Simulation summary

| formula | space group | theory | shortest distance from Pd to another atom [Å] |
|---|---|---|---|
| monoclinic Sr2Pd2Ag | C2/c | DFT (PBEsol) | 2.721 |